First-principles data

MnP2GeSe6, neutral antisite Se on the P sublattice (Se_P) in a sheet, supercell size: 30 atoms by DFT-PBEsol => work function 4.79 eV
MgHg2(1 1 0) surface (I4/mmm), 11.1 Å thin film by DFT-PBE => surface energy 0.27 J/m2
InGa2N3 (P63mc), Mg-for-Ga substitution (Mg_Ga) (site 1 of 2), 1/12 substitution by PET-OMat-S (machine-learned potential) => substitution energy 0.12 eV
CaZnCu4O6 (Pmm2) by DFT-PBE => density of states within about 0.4 eV of the Fermi level 0.332 states/eV per atom, energy of mixing from CaCu2O3 and ZnCu2O3 in the Pmmn structure 6.901 meV/atom